{"compound": "CdLiNp2O8", "space_group": "C2/m, #12", "method": "HSE06", "computed minimum direct energy gap [eV]": 2.38}